{"formula": "ZrRh2", "sg": "Pnma, no. 62", "case": "(100) face, slab thickness = 11.1 Å", "xc": "HSE06 hybrid DFT", "remark": "doubtful: it includes the strain energy of another functional's geometry", "specific surface energy [J/m2]": 2.17}
{"formula": "Al4Zr2C5", "sg": "C2/m, no. 12", "case": "Li_{Al} (site 2 of 2), sublattice concentration 1/12", "xc": "r2SCAN meta-GGA", "D(E) averaged from about 0.4 eV below to about 0.4 eV above EF [states/eV per atom]": 0.254}